alpha-cristobalite SiO₂ (101) surface bearing 4.9 F per square nanometre, ligand transfer F* + SiHCl(CH3)2 → Cl* + SiHF(CH3)2, which hands Cl to a top Si atom (originally bonded to 3 O and 1 F), 1.63 nm² cell | r2SCAN+rVV10 | length of the newly formed Cl-Si bond in the product: 2.01 Å
amorphous Si₂N₂O surface model with NH₂, OH and NH groups at respective areal densities of 1.7, 3.4 and 3.4 nm⁻², reaction SiCl4 → SiCl3* + Cl*, 1.18 nm² cell | r2SCAN+rVV10 (remark: its edge-sharing tetrahedra may be unusually reactive; one patch of a glass that a learned potential made; the slab has a lower form) | length of the new Cl-Si bond in the product: 2.35 Å | length of the new Si-O bond in the product: 1.59 Å